DFT results

compound  case  functional  remark  spin-up minus spin-down s-electron count in the atomic PAW sphere [electrons]  np↑ − np↓ within the atomic PAW sphere [electrons]
a-InGaZnO4 at a low density of 5.24 g/cm³  O atom (neighbours Ga at 1.94 Å (which has 5 O), In at 2.16 Å (6 O), In at 2.20 Å (4 O), In at 2.21 Å (5 O); 3.19 Å from the defect) at an O vacancy holding one H (charge 0; as H on metal; the missing O was bonded to 1 In, 1 Ga and 1 Zn; nearest metals Ga at 1.9 Å, Zn at 2.3 Å, In at 2.3 Å, Zn at 2.7 Å and In at 3.2 Å)  HSE06 on r2SCAN geometries  a learned potential made the glass; it may ionize in a larger cell; this form is never the stable one in HSE06  0.010  0.048